According to one-shot HSE06 on r2SCAN+rVV10 orbitals and geometries, a freestanding ZrO2 membrane with (010) faces and 6 cation layers, derived from the polar oIII polymorph (Pca2_1) (polar axis c, bare 2×1 supercell (54 Å²), 1 Al_Zr and 1 H_i in the outermost cation layer) (remark: not checked against measurements) has a solution energy (corundum and H2O consumed, monoclinic ZrO2 formed) of -0.850 eV per Al.
At the LDA on r2SCAN+rVV10 geometries level, free-standing TiO2 in the rutile structure (P42/mnm, (110) slab, thickness = 6 cation layers) (2×1 cell, bare, 1 Al_Ti + 1 H_i per 38 Å² cell, dopants in the second cation layer) (remark: not checked against measurements) shows a solution energy (taking up corundum and H2O and giving off rutile TiO2) of -0.340 eV per Al and a ΔE_vac(doped) − ΔE_vac(undoped) with ΔE_vac taken as dopant-side face minus far face of 0.09 eV.